DFT results

r2SCAN+U run on tetragonal Cu8NiTa10F60 (space group I4/m) finished: cell volume per atom = 24.4 A^3/atom
r2SCAN+rVV10 run on trigonal Bi2Sn2Te5 (space group P-3m1) finished: ΔHf = -0.28 eV atom⁻¹
DFT-HSE06 run on tetragonal BeTiN2 (space group P-4m2) finished: calculated band gap Eg = 3.41 eV
DFT-PBEsol run on Mo3Mn3C (space group Fd-3m) finished: maximum atomic magnetic moment μ_max = 0.44 μ_B, saturation magnetisation μ_0M_s = 0.12 T, modulus of the electron spin polarization P(EF) = 1 %, energetic preference for ferromagnetism over the lowest-lying alternative ordering = 5 meV per magnetic atom
DFT-r2SCAN run on tetragonal Be6SiC4 (space group P-4m2) finished: shear elastic modulus = 232 GPa, elastic modulus (E) = 510 GPa
r2SCAN+rVV10 run on monoclinic SrY3HfN5 (space group P21/m) finished: calculated band gap Eg = 0.52 eV
r2SCAN+rVV10 run on triclinic FePdSnGeS4 (space group P1) finished: ρ = 4.32 g/cm3, energy above the convex hull of competing phases = 219 meV atom⁻¹, cohesive energy (E_coh) = 3.97 eV atom⁻¹
r2SCAN+U+rVV10 run on WSeF2 (space group P3) (remark: the magnetic order is undecided) finished: magnetization M = 0.08 μB per atom
r2SCAN+rVV10 run on Mn2Te2Se (space group C2/c) finished: calculated band gap Eg = 0.54 eV
r2SCAN+rVV10 run on trigonal NiMnS2 (space group P-3m1) finished: cell volume per atom = 15.2 A^3/atom
DFT-r2SCAN run on tetragonal Cr7N (space group I4/mmm) finished: magnetization M = 0.00 μB per atom
DFT-r2SCAN run on trigonal VCoP2 (space group P-3m1), spin-paired calculation finished: cell volume per atom = 12.6 A^3/atom
r2SCAN+rVV10 run on monoclinic RePdP2 (space group C2/m) finished: cell volume per atom = 15.8 A^3/atom
DFT-r2SCAN run on (1 0 0) monoclinic AgHg6InSi4O4F24 surface (space group C2) finished: surface energy γ = 0.29 J/m^2
r2SCAN, quasi-harmonic to first order run on orthorhombic Co2Ni4Si3 (space group Pnma) finished: direction-averaged linear expansion coefficient αL(300 K) computed with the r2SCAN functional = 10.5 ×10⁻⁶ K⁻¹, average linear thermal expansion coefficient from 300 to 1000 K calculated with r2SCAN = 11.5 ×10⁻⁶ K⁻¹, r2SCAN Grüneisen parameter γ at 300 K = 1.88, thermal pressure coefficient αK_T at 300 K calculated with r²SCAN = 6.52 MPa/K, linear thermal expansion coefficient along the a axis at 300 K (r2SCAN) = 9.7 ×10⁻⁶ K⁻¹, r2SCAN b-axis CTE at 300 K = 12.1 ×10⁻⁶ K⁻¹
r2SCAN+U+rVV10 run on trigonal titanium dioxide (space group P-31m) finished: magnetization M = 0.00 μB per atom
r2SCAN+rVV10 run on cubic LiHgIn3Sb4 (space group P-43m) finished: ρ = 6.10 g/cm3, energy above the convex hull of competing phases = 31 meV atom⁻¹, cohesive energy (E_coh) = 2.59 eV atom⁻¹, total density of states (TDOS) at EF = 0.00 per eV per atom
r2SCAN+U run on Y2W2O7 (space group C2) finished: cell volume per atom = 12.4 A^3/atom
r2SCAN+U run on CaYTi2O6 (space group P21) finished: cell volume per atom = 11.4 A^3/atom
DFT-r2SCAN run on hexagonal Ti2Cu3Al (space group P63/mmc) finished: maximum atomic magnetic moment μ_max = 1.09 μ_B, saturation magnetisation μ_0M_s = 0.43 T, modulus of the electron spin polarization P(EF) = 4 %, energetic preference for ferromagnetism over the lowest-lying alternative ordering = 74 meV per magnetic atom
r2SCAN+rVV10 run on tetragonal LaHfSbO5 (space group P4/mmm) finished: calculated direct gap Eg^dir = 3.24 eV
DFT-r2SCAN run on monoclinic GaTi3N4 (space group Pm) finished: cell volume per atom = 10.6 A^3/atom
r2SCAN+U+rVV10 run on monoclinic iron(III) tantalate (space group P21/c) finished: cell volume per atom = 11.9 A^3/atom
DFT-HSE06 run on tetragonal La2AcMnPO3Se (space group P4/nmm) finished: maximum atomic magnetic moment μ_max = 4.09 μ_B, saturation magnetisation μ_0M_s = 0.00 T
DFT-r2SCAN run on Cr3Fe3BeGe2 (space group P-62m) finished: ΔHf = 0.06 eV atom⁻¹
DFT-r2SCAN run on cubic SrCaRuH6 (space group F-43m) finished: ρ = 3.85 g/cm3, energy above the convex hull of competing phases = 12 meV atom⁻¹, cohesive energy (E_coh) = 3.38 eV atom⁻¹
DFT-r2SCAN run on rhombohedral Zn3In2N4 (space group R-3m) finished: ρ = 6.22 g/cm3, energy above the convex hull of competing phases = 43 meV atom⁻¹, cohesive energy (E_coh) = 3.17 eV atom⁻¹, total density of states (TDOS) at EF = 0.01 per eV per atom
r2SCAN+rVV10 run on orthorhombic Na2CdTe2 (space group Ibam) finished: calculated band gap Eg = 1.98 eV
r2SCAN+U run on Co5AsO8 (space group C2/m) finished: magnetization M = 0.00 μB per atom
DFT-r2SCAN run on monoclinic Ba3Ru2P4 (space group P21) finished: ΔHf = -1.11 eV atom⁻¹
DFT-r2SCAN run on orthorhombic CoPd5Te4 (space group I222) finished: maximum atomic magnetic moment μ_max = 1.14 μ_B, saturation magnetisation μ_0M_s = 0.06 T, modulus of the electron spin polarization P(EF) = 20 %, energetic preference for ferromagnetism over the lowest-lying alternative ordering = 27 meV per magnetic atom
r2SCAN+rVV10 run on hexagonal Zr2Fe3Os (space group P63/mmc) finished: calculated band gap Eg = 0.00 eV